Simulation summary

Within DFT-r2SCAN, Ag substituting for Si in B20 CoSi (P213) (6.25% Ag) (remark: doubtful: the moment doesn't fit the electron count, so bands are partly filled on this k-mesh) is found to have a net spin moment of the cell of 4.555 μB and a largest spin moment on one atom of 0.614 μB.
Within DSH, monoclinic In7AlP7As (No. 6) is found to have a computed widest gap near the Fermi level of 1.496 eV and a computed gap between filled and empty levels of 1.496 eV.